MnPdF4 (R-3) by r²SCAN+U => net magnetic moment per magnetic atom with unconstrained spin directions 1.17 Bohr magnetons
MnCH<sub>3</sub>PO<sub>3</sub>·H<sub>2</sub>O (Pnma, orthorhombic) by r²SCAN+rVV10 => net magnetic moment per magnetic atom with unconstrained spin directions 0.00 Bohr magnetons